* rocksaline MgMoN₂, (112̄0) surface, 5.8 Å film: PBEsol γ_surf 3.39 J m-2
* Zr₂Nb₂Pd (I4/mmm), (101) surface, 13.1 Å film: MACE-MPA-0 (machine-learned potential) γ_surf 2.00 J m-2
* Mg₂Ni₄C (I4₁/amd), (001) surface, 11.2 Å film: r2SCAN γ_surf 1.49 J m-2
* TiPdNiAu (I4̄m2), (100) surface, 7.7 Å film: EAM (force field) γ_surf 1.40 J m-2
* Sc₄RhGa₃ (P4/mmm), (110) surface, 7.0 Å film: PET-OMAD-S (machine-learned potential) γ_surf 1.36 J m-2
* Ti2PtSi2 (P4/mbm), (100) surface, 12.4 Å film: r2SCAN γ_surf 2.11 J m-2
* Ni2Cu (C2/c), (001) surface, 6.1 Å film: HSE06 (remark: doubtful: it includes the strain energy of another functional's geometry) γ_surf 1.20 J m-2
* ZrTiSb₂ (P2₁), (001) surface, 11.0 Å film: MS-PBEl (remark: doubtful: it includes the strain energy of another functional's geometry) γ_surf 1.48 J m-2
* Sr₂CaAu (Pnma), (100) surface, 11.9 Å film: r2SCAN γ_surf 0.58 J m-2
* thallium manganese chloride (Pnma), (010) surface, 7.5 Å film: HSE06 γ_surf 0.13 J m-2
* Fe2Ni7 (P-31m), (0001) surface, 6.0 Å film: HSE06 (remark: doubtful: it includes the strain energy of another functional's geometry) γ_surf 1.56 J m-2
* La₃Rh₂In₃ (P6̄2m), (101̄0) surface, 13.2 Å film: PBEsol γ_surf 1.08 J m-2
* NbW₂ (Cmmm), (100) surface, 9.6 Å film: MS-PBEl (remark: doubtful: it includes the strain energy of another functional's geometry) γ_surf 3.79 J m-2
* Mn₂CrCGe (I4/mcm), (100) surface, 5.2 Å film: HSE06 (remark: doubtful: it includes the strain energy of another functional's geometry) γ_surf 1.33 J m-2
* SrCaPtAl (R3m), (112̄0) surface, 10.8 Å film: TM (remark: doubtful: it includes the strain energy of another functional's geometry) γ_surf 0.86 J m-2
* scandium(III) telluride (Fddd), (100) surface, 4.1 Å film: r2SCAN γ_surf 0.57 J m-2
* RuSeTe (P2₁/c), (001) surface, 12.3 Å film: r2SCAN γ_surf 0.79 J m-2
* ruthenium metal (R3̄m), (0001) surface, 4.3 Å film: WC (remark: doubtful: it includes the strain energy of another functional's geometry) γ_surf 2.78 J m-2
* LaY₂Sc₂ (P4/mbm), (100) surface, 9.1 Å film: vdW-DF3-opt1 (remark: doubtful: it includes the strain energy of another functional's geometry) γ_surf 1.03 J m-2
* In₃Al₂N₂P₃ (Imm2), (010) surface, 7.7 Å film: PBEsol γ_surf 0.94 J m-2
* CuHg2InSe4 (Cm), (010) surface, 4.2 Å film: PBEsol γ_surf 0.22 J m-2
* Mg₃PtPd (Cmcm), (001) surface, 9.1 Å film: PET-MAD-S 1.6 (machine-learned potential) γ_surf 1.14 J m-2
* LaAgZn2 (Pnma), (001) surface, 15.3 Å film: r2SCAN γ_surf 0.91 J m-2
* Fe₃Co₂Ni (P4mm), (110) surface, 5.2 Å film: MEAM (force field) γ_surf 2.20 J m-2